Computed values

rhombohedral CoLa2Si(11-20) surface (space group R3m, #160), 10.1-Å-thick slab; DFT-r2SCAN; vacuum work function: 2.89 eV
trigonal PbLaSbO6 (space group P312, #149); DFT-r2SCAN; electron effective mass: 0.51 m₀